Simulation summary

* Y9AlGe3S21 (R3): DFT-r2SCAN static dielectric constant 15.2
* Co2Mn3O8 (Pmn21): r2SCAN+U, with PBEsol+U's ε∞ static dielectric constant 14.9
* monoclinic ScGaO3 (C2/m, #12): DFT-r2SCAN static dielectric constant 12.4
* orthorhombic Cu2MnSiS4 (Pmn2_1, #31): r2SCAN, with PBEsol+U's ε∞ static dielectric constant 9.4
* monoclinic CuMnO2: r2SCAN+U, with HSE06's ε∞ static dielectric constant 9.4
* trigonal Cd3O(OH)4 (P-3m1, #164): r2SCAN+D4 static dielectric constant 9.3
* BaGe7N10 (Pc): DFT-PBEsol static dielectric constant 19.2
* CdZn4O5 (I-4m2): DFT-r2SCAN static dielectric constant 10.3
* stillwellite-type LaSiBO5 (P3_1, #144): r2SCANh static dielectric constant 10.5
* monoclinic YPtF7 (P2_1/c, #14): r2SCAN0 static dielectric constant 5.7
* NaMgVO4 (Pnma): r2SCAN+U static dielectric constant 17.6
* orthorhombic Bi2SiO5 (Cmc2_1, #36): r2SCANh static dielectric constant 35.4 [experiment: static permittivity 30 (orthorhombic)]
* tetragonal KGaTe2 (I-42d, #122): r2SCANh static dielectric constant 11.3
* fresnoite-type Rb2V3O8: r2SCAN+U, with HSE06's ε∞ static dielectric constant 7.4
* orthorhombic Gd2MgO4 (Pnma, #62): r2SCAN, with HSE06's ε∞ static dielectric constant 17.4
* Ba3Al2Sb4 (Pnma): HSEsol static dielectric constant 18.3
* orthorhombic In2AlN3 (Cmc2_1, #36): DFT-r2SCAN static dielectric constant 11.0
* tetragonal CuPN2 (I-42d, #122): r2SCANh static dielectric constant 9.7
* rhombohedral BiFeO3: r2SCAN+U, with HSE06's ε∞ static dielectric constant 42.4 [experiment: static permittivity 40 (300 K, at 9.4 GHz)]
* monoclinic CaY2Te4 (C2/m, #12): DFT-HSE06 static dielectric constant 13.1
* alpha-Al2O3: r2SCANh static dielectric constant 9.8 [experiment: static permittivity 9 (ceramic, 95% density)]
* tetragonal Ca2Ge7O16 (P-4b2, #117): DFT-HSE06 static dielectric constant 9.3
* beta-VTeO4 (P2_1/c, #14): r2SCAN, with HSE06's ε∞ static dielectric constant 11.0
* Ga2SiS (I-42d): r2SCAN+rVV10 static dielectric constant 13.7
* MnVO3-II: r2SCAN+U, with HSE06's ε∞ static dielectric constant 69.9
* orthorhombic Ga2Mo3O12 (Pbcn, #60): r2SCAN+U+rVV10 static dielectric constant 7.5
* zinc-blende MgSe (F-43m): DFT-r2SCAN static dielectric constant 6.6
* Ti2Si2O7 (C2/m): DFT-HSE06 static dielectric constant 9.2
* Na8Si7O18 (R-3c): DFT-r2SCAN static dielectric constant 7.5
* triclinic Gd3Y13O24 (P1, #1): r2SCAN, with HSE06's ε∞ static dielectric constant 12.8
* tetragonal Nd2O2Te (I4/mmm, #139): DFT-HSE06 static dielectric constant 20.3
* berthierite (FeSb2S4) (Pnma): r2SCAN, with HSE06's ε∞ static dielectric constant 29.9